Computed values

[r2SCAN] Ca2ScAlO in P4/mmm: ΔE_f = -1.40 eV/atom
[r2SCAN] Au5Cu2 in C2/c: ΔE_f = -0.01 eV/atom
[r²SCAN+rVV10] Al2Mg2Po5 in P-3m1: ΔE_f = -0.45 eV/atom
[r2SCAN] Sn2Pd3P in Cmc2_1: ΔE_f = -0.47 eV/atom